Calculated properties

- Ti2PtNiAl2 (P-6m2), (11-20) surface, 8.7 Å film: r2SCAN+rVV10 specific surface energy 2.24 J/m2
- monoclinic ordered SnS1.5Se0.25Te0.25 (No. 8), Sb at the Sn position (Sb(Sn)) (next to 5 S and 1 Te), 1/8 substitution: DFT (r2SCAN) unit-cell parameter a 12.88 Å, cell length b 7.687 Å, c-axis length 7.507 Å, mean dopant–neighbour distance over the 6 closest atoms 2.707 Å, per-atom volume change ΔV/V0 0.322 %